1. α-Si3N4 (P31c), Pt on Si's site, on the 6c site with 4 N neighbours at a mean 1.74 Å: DD-RSH-CAM (remark: spin-orbit coupling matters here, and is left out; less sure for a partly filled d or f shell) (1−/2−) level relative to the valence band maximum 4.24 eV, (1−/2−) level's depth below the conduction band minimum 3.01 eV, (2−/3−) level relative to the valence band maximum 5.06 eV, (2−/3−) level's depth below the conduction band minimum 2.19 eV, (3−/4−) level relative to the valence band maximum 5.39 eV, (3−/4−) level's depth below the conduction band minimum 1.86 eV
2. surface reaction AlH(CH3)2I(ads) + TiI3(ads) → Ti(CH3)I3(ads) + AlH(CH3)I(ads) on Al-terminated Al3Ti(110): harmonic transition-state theory on rev-vdW-DF2 (remark: this method missed its lab check on barriers) common logarithm of the rate constant of the back reaction in s⁻¹ per site, at 300 °C and unit coverages 6.4